Computed values

SrGa2Sb2O7 (R32); r²SCAN (remark: signs depend on the cell's orientation); second-harmonic generation coefficient d11: -2.97 pm/V